DFT results

fluorinated monoclinic ZrO2(-111), with 18.0 F per nm², etch step HBr(g) → Br (on 1 Zr) + H (on 1 O) (HBr splitting its H-Br bond, starting over Zr and O), 1.33 nm² cell
functional: RPBE//r2SCAN+rVV10
remark: not checked against measurements; a surface atom is also pulled from its site; the surface is metastable, as it has a lower form
energy of reaction (infinitely separated reactants to product): 0.73 eV

bare W(110), N,N-dimethylaniline adsorbed, 1.13 nm² cell
functional: r2SCAN+rVV10
energy change on adsorption of the intact molecule (negative if bound): -3.79 eV

amorphous BN with sp² bonding, one Ne atom, at one cell's bottleneck, in a ring of 8 B and 8 N atoms, centred 2.15 Å from the nearest atom of the undisturbed glass, closest contact Ne to N 2.33 Å
functional: PBE0-D3(BJ) on r2SCAN+rVV10 geometries
remark: not checked against measurements; the glass is a bond-switching model
percolation barrier for permeation through the glass, measured from the free gas: 0.75 eV
activation energy for diffusion, from the most stable site to the top of the easiest path through the glass: 0.76 eV

the gas-phase reaction Pt(MeCp)Me3 → Pt(MeCp)Me2 + Me
functional: r2SCAN-D4//PBE0-D3(BJ)
remark: not checked against measurements
bond dissociation enthalpy (BDE) at 298 K: 201.5 kJ mol⁻¹